Crystal; Space group; System; measured; Method; Remark; Ionization potential (IP) [eV]
hexagonal BaBr2; P-62m; (10-10) surface, 14.6 Å film; -; DFT (PBEsol); -; 6.49
HfSn₂PtSe₈; Cm; nanosheet, layer number N = 1; -; r2SCAN+D3(BJ); -; 5.97
SrSiAs₂; I4̄2d; (110) slab, 12.6 Å thick; -; DFT-LDA; -; 4.30
Mg5SSe4; Immm; (010) surface, 5.4 Å film; -; DFT (PBEsol); -; 5.49
Sr₂P; R3̄m; (112̄0) slab, 8.8 Å thick; -; r2SCAN meta-GGA; -; 2.45
palladium phosphide sulfide; Pbcn; nanosheet, layer count 2; -; r2SCAN+rVV10; -; 5.89
Mg₂CdZnSe₄; Cm; (010) slab, 10.4 Å thick; -; r2SCAN meta-GGA; -; 6.26
In₆Ga₂TeSe₇; Cm; nanosheet, layer number N = 1; -; HSE06+D3; doubtful; 6.26
NaGeP; P6₃mc; (112̄0) slab, 9.0 Å thick; -; DFT (PBEsol); -; 3.73
YCuSTe; P2₁/c; (010) slab, 11.0 Å thick; -; DFT (PBEsol); -; 5.16
silicon(IV) oxide; P2₁/c; (001) slab, 4.1 Å thick; SiO2 (amorphous): ionisation energy = 9.4 eV; AM05; -; 8.29
VTaO₄; P2₁/c; (001) slab, 10.0 Å thick; -; r2SCAN meta-GGA; -; 4.87
CoTeMoO₆; P2₁2₁2; nanosheet, layer count 2; -; r2SCAN+rVV10; not the ground state; 6.50
Hf₅S₅Se₃Te₂; Cm; nanosheet, layer number N = 1; -; HSE06+D3; -; 5.39
In4Se3S; -; Ga substituting for In (site 1 of 4) in a sheet, 12.5% Ga; -; DFT (PBEsol); -; 6.08
PbCO₂Cl; C2/m; (110) slab, 12.4 Å thick; -; HSE06 hybrid DFT; -; 7.45
BiSb₃S₃Te₃; Pm; nanosheet, layer number N = 1; -; revTPSS; doubtful; 5.24
Hf₂Zr₃Se₁₀; C2/m; nanosheet, layer count 2; -; TASK; -; 6.02
RbTl₂F₇; Cmmm; (100) slab, 6.9 Å thick; -; HSE06 hybrid DFT; -; 9.73
Ba₂Bi₂O₂Te₃; C2/m; (010) slab, 4.3 Å thick; -; r2SCAN meta-GGA; -; 4.94
tin monoarsenide; R3m; nanosheet, layer number N = 1; -; rMS-RPBEl; -; 5.32
cadmium monoxide; Pm3̄n; (111) slab, 7.2 Å thick; -; HSE06 hybrid DFT; -; 6.56
cubic CaZrF6; Fm-3m; (001) surface, 4.3 Å film; -; N12; -; 9.00
GaAl2AsSb2; I-4m2; (100) surface, 8.5 Å film; -; DFT (PBEsol); -; 4.78